First-principles data

AuCuSi2 (P2/m), neutral Si-on-Au antisite, 32-atom cell, from the pure elements by r²SCAN -> formation energy 1.92 eV